DFT results

We ran r2SCAN's bands fitted to HSE06's (with spin-orbit coupling) on MgAg2GeTe4 (space group Pmn21, no. 31) (temperature: 900, bands: hse06, carriers: holes, doping: 19) and found that its HSE06+SOC band gap of the bands used is 0.78 eV.
We ran DFT-HSE06 on Ti3Ca2O8 (space group C2/m, no. 12) and found that its volume per atom is 12.3 Å³/atom.
We ran DFT-r2SCAN on Sc2Sr3Si3O12 (space group Ia-3d, no. 230) and found that its theoretical electronic band gap is 4.30 eV.
We ran r2SCAN with independent particles and HSE06's gap, where absorption reaches 1 per μm on CuGeSbTeSe2 (space group R3m, no. 160) (remark: by direct transitions alone, 0.16 eV above the indirect gap) and found that its optical absorption edge taken at α = 1 μm⁻¹ is 0.70 eV.
When Sc2Ca3S5 (space group C2/m, no. 12) is calculated with r2SCAN, for the best-conducting or the mean polarisation, the lowest plasmon energy for the most conductive or the average polarisation is 1.83 eV.
When Mn15FeO34N (space group P1, no. 1) is calculated with r2SCAN+U, the crystallographic density D_x is 4.35 g/cm3 and the E_hull (compound itself excluded from the hull) is 22 meV atom⁻¹.
We ran r2SCAN+rVV10 on Al4GeSiTe2 (space group I-42m) and found that its volume per atom is 26.3 Å³/atom.
When the (001) surface of SnBaGe (space group Pnma, no. 62) is calculated with DFT-r2SCAN, the valence band maximum below the vacuum level is 3.13 eV.
We ran DFT-r2SCAN on TiLi2S3 (space group P-1, no. 2) and found that its E_hull (compound itself excluded from the hull) is -40 meV atom⁻¹.
We ran DFT-r2SCAN on NiCo7 (space group P-6m2, no. 187) and found that its net magnetic moment μ is 1.64 μB per atom.
We ran r2SCAN+D4 on Bi2Sb2Te3 (space group R-3m, no. 166) and found that its incompressibility is 33 GPa.
When TlMoBr4 (space group P21/c) is calculated with DFT-r2SCAN, the incompressibility is 13 GPa.
We ran DFT-r2SCAN on ZnAgMgLiAs2 (space group P-4m2, no. 115) and found that its ΔE_f is -0.47 eV atom⁻¹.
We ran r2SCAN+U on CuKO2 (space group P4/mbm, no. 127) and found that its net magnetic moment μ is 0.00 μB per atom.
When Mg4Ti2O3N3 (space group P-3m1) is calculated with r2SCAN, for the best-conducting or the mean polarisation (remark: above a zero of ε1 at 1.13 eV that is too damped to count), the lowest plasmon energy for the most conductive or the average polarisation is 17.34 eV.
We ran Boltzmann transport with scattering in proportion to the density of states (r2SCAN's bands fitted to HSE06's, with spin-orbit coupling) on ordered Sn0.75Ge0.25 (space group P2/c, no. 13) (temperature: 300, bands: hse06, doping: 20) and found that its S (p = 10²⁰ cm⁻³, T = 300 K, τ⁻¹ ∝ DOS) is -19 μV/K.
When Al4Fe2SrSi2 (space group P4/mmm, no. 123) is calculated with DFT-r2SCAN, the volume per atom is 16.2 Å³/atom.
When Li3ScTi4Co2Ni3Ge5 (space group P1) is calculated with r2SCAN+rVV10, the net magnetic moment μ is 0.00 μB per atom.
We ran r2SCAN+U on VAlO4 (space group C2/m, no. 12) and found that its optical dielectric constant is 4.71, its min. optical phonon freq. is 137 1/cm, its max. Gamma-point phonon frequency (incl. LO/TO splitting) is 1077 1/cm, its largest principal refractive index is 2.31 and its max. principal BEC of V is 7.18 e.
We ran DFT-r2SCAN on Ni8FeMn (space group P4/m, no. 83) and found that its volume per atom is 10.9 Å³/atom.
We ran DFT-HSE06 on GeSiB2As4O13 (space group P21, no. 4) (remark: without LO-TO splitting) and found that its ω_max(Γ) is 1444 1/cm.
We ran DFT-r2SCAN on NbTiCrO6 (space group P312, no. 149) and found that its theoretical electronic band gap is 1.81 eV.
We ran r2SCAN with the coupling to phonons on GaNiGe (space group F-43m, no. 216) (spin-orbit: if heavy) and found that its γ (r2SCAN, with SOC correction if any) is 3.40 mJ/(mol K²).
We ran DFT-r2SCAN on Ca3YO4 (space group P-31m) and found that its modulus of rigidity is 56 GPa and its tensile modulus is 137 GPa.